Calculated properties

Compound & Space group & Theory & Result \\
\hline
chalcopyrite CdSnP2 & I-42d & r2SCAN+rVV10 & 4d orbital population per Cd atom (occupied states) 10; centroid of the occupied Cd 4d PDOS (E$_{VBM}$ = 0) -8.36 eV; 5s orbital population per Sn atom (occupied states) 1.2; centroid of the occupied Sn 5s PDOS (E$_{VBM}$ = 0) -8.40 eV; 5p orbital population per Sn atom (occupied states) 2.2; 3p orbital population per P atom (occupied states) 4.1 \\
Sr$_{2}$MnAsO$_{6}$ & I4/m, no. 87 & r2SCAN+U & 3d orbital population per Mn atom (occupied states) 4.9; centroid of the occupied Mn 3d PDOS (E$_{VBM}$ = 0) -3.83 eV; 4s orbital population per As atom (occupied states) 0.6; centroid of the occupied As 4s PDOS (E$_{VBM}$ = 0) -10.01 eV; 4p orbital population per As atom (occupied states) 1.1; centroid of the occupied As 4p PDOS (E$_{VBM}$ = 0) -6.30 eV \\
Sc$_{4}$Ni$_{2}$RhCu & R$\bar{3}$m, no. 166 & r2SCAN & 3d orbital population per Sc atom (occupied states) 1.9; E$_{F}$-referenced center of mass of the occupied Sc 3d partial DOS -2.22 eV; 3d orbital population per Ni atom (occupied states) 8.9; E$_{F}$-referenced center of mass of the occupied Ni 3d partial DOS -2.00 eV; 4d orbital population per Rh atom (occupied states) 8.4; E$_{F}$-referenced center of mass of the occupied Rh 4d partial DOS -2.94 eV \\
TlNiVBr$_{6}$ & C2, no. 5 & r2SCAN+U+rVV10 & 6s orbital population per Tl atom (occupied states) 2.0; centroid of the occupied Tl 6s PDOS (E$_{VBM}$ = 0) -3.46 eV; 6p orbital population per Tl atom (occupied states) 0.8; 3d orbital population per Ni atom (occupied states) 8.3; centroid of the occupied Ni 3d PDOS (E$_{VBM}$ = 0) -3.59 eV; 3d orbital population per V atom (occupied states) 3.4 \\
La$_{2}$NiGe & Pnma, no. 62 & r2SCAN & 4s orbital population per Ge atom (occupied states) 1.4; E$_{F}$-referenced center of mass of the occupied Ge 4s partial DOS -7.99 eV; 4p orbital population per Ge atom (occupied states) 3.1; E$_{F}$-referenced center of mass of the occupied Ge 4p partial DOS -1.74 eV \\
Ca$_{2}$IrInC & P4/mmm, no. 123 & r2SCAN & 5d orbital population per Ir atom (occupied states) 7.8; E$_{F}$-referenced center of mass of the occupied Ir 5d partial DOS -2.91 eV; 5s orbital population per In atom (occupied states) 1.6; E$_{F}$-referenced center of mass of the occupied In 5s partial DOS -5.60 eV; 5p orbital population per In atom (occupied states) 2.6; E$_{F}$-referenced center of mass of the occupied In 5p partial DOS -1.81 eV \\
C9H8N2S & P43 & r2SCAN+rVV10 & 2p orbital population per C atom (occupied states) 2.8; centroid of the occupied C 2p PDOS (E$_{VBM}$ = 0) -5.33 eV; 1s orbital population per H atom (occupied states) 0.6; centroid of the occupied H 1s PDOS (E$_{VBM}$ = 0) -6.89 eV; 2p orbital population per N atom (occupied states) 3.9; centroid of the occupied N 2p PDOS (E$_{VBM}$ = 0) -5.37 eV \\
K$_{2}$Fe$_{2}$O(AsO$_{4}$)$_{2}$ & Pnma, no. 62 & r2SCAN+U & 4p orbital population per As atom (occupied states) 1.2; centroid of the occupied As 4p PDOS (E$_{VBM}$ = 0) -5.11 eV; 2p orbital population per O atom (occupied states) 5.1; centroid of the occupied O 2p PDOS (E$_{VBM}$ = 0) -2.94 eV \\
CsNiScF$_{6}$ & Imma, no. 74 & r2SCAN+U & 5p orbital population per Cs atom (occupied states) 6.0; centroid of the occupied Cs 5p PDOS (E$_{VBM}$ = 0) -6.36 eV; 3d orbital population per Ni atom (occupied states) 8.1; centroid of the occupied Ni 3d PDOS (E$_{VBM}$ = 0) -1.63 eV; 3d orbital population per Sc atom (occupied states) 1.0; centroid of the occupied Sc 3d PDOS (E$_{VBM}$ = 0) -4.20 eV \\
Hf$_{6}$CrAl$_{2}$ & P$\bar{6}$2m, no. 189 & r2SCAN & 5d orbital population per Hf atom (occupied states) 3.0; E$_{F}$-referenced center of mass of the occupied Hf 5d partial DOS -1.59 eV; 3d orbital population per Cr atom (occupied states) 5.1; E$_{F}$-referenced center of mass of the occupied Cr 3d partial DOS -1.98 eV; 3p orbital population per Al atom (occupied states) 2.4; E$_{F}$-referenced center of mass of the occupied Al 3p partial DOS -2.30 eV \\
ScPt$_{6}$Sb & P4/mmm, no. 123 & r2SCAN & 5p orbital population per Sb atom (occupied states) 3.0; E$_{F}$-referenced center of mass of the occupied Sb 5p partial DOS -6.01 eV \\
SrMg$_{2}$Al & Cmcm, no. 63 & r2SCAN & 3p orbital population per Al atom (occupied states) 3.7; E$_{F}$-referenced center of mass of the occupied Al 3p partial DOS -1.55 eV \\
RaAm(PO$_{4}$)$_{2}$ & C2/c, no. 15 & r2SCAN & 6d orbital population per Am atom (occupied states) 1.3; centroid of the occupied Am 6d PDOS (E$_{VBM}$ = 0) -4.05 eV; 5f orbital population per Am atom (occupied states) 5.8; centroid of the occupied Am 5f PDOS (E$_{VBM}$ = 0) -1.26 eV; 3p orbital population per P atom (occupied states) 1.0; centroid of the occupied P 3p PDOS (E$_{VBM}$ = 0) -5.14 eV \\
Ca$_{2}$IrInN & P4/mmm, no. 123 & r2SCAN & 5d orbital population per Ir atom (occupied states) 7.7; E$_{F}$-referenced center of mass of the occupied Ir 5d partial DOS -3.22 eV; 5s orbital population per In atom (occupied states) 1.6; E$_{F}$-referenced center of mass of the occupied In 5s partial DOS -5.72 eV; 5p orbital population per In atom (occupied states) 2.7; E$_{F}$-referenced center of mass of the occupied In 5p partial DOS -1.93 eV \\
Na$_{4}$Ac$_{3}$SbS$_{8}$ & R$\bar{3}$m, no. 166 & r2SCAN+rVV10 & 6d orbital population per Ac atom (occupied states) 1.8; 5f orbital population per Ac atom (occupied states) 0.5; centroid of the occupied Ac 5f PDOS (E$_{VBM}$ = 0) -2.65 eV; 5s orbital population per Sb atom (occupied states) 1.9; centroid of the occupied Sb 5s PDOS (E$_{VBM}$ = 0) -7.49 eV; 5p orbital population per Sb atom (occupied states) 2.2 \\
Rb$_{5}$AgPoO$_{2}$ & P4/mmm, no. 123 & r2SCAN+rVV10 & 2p orbital population per O atom (occupied states) 5.3; centroid of the occupied O 2p PDOS (E$_{VBM}$ = 0) -1.31 eV \\